{"compound": "SiOCH, modeled as methylated amorphous SiO2 with 2.8 Si-CH3 and 1.4 OH per nm²", "system": "reaction OH* + MeSH → SMe* + H2O (MeSH = methanethiol), 1.45 nm² cell, gas at 10 Pa", "method": "transition-state theory on ωB97M-V//r2SCAN+rVV10", "remark": "r2SCAN+rVV10 missed its lab check on sticking probabilities; one patch of a glass that a learned potential made; the slab may have a lower form; with estimated vibrations", "log10 of the net rate per site in s⁻¹, ignoring competing reactions (150 °C)": -14.8, "log10 of the net rate per site in s⁻¹, ignoring competing reactions (250 °C)": -12.0, "log10 of the net rate per site in s⁻¹, ignoring competing reactions (350 °C)": -10.1, "log10 of the net rate per site in s⁻¹, ignoring competing reactions (450 °C)": -8.7}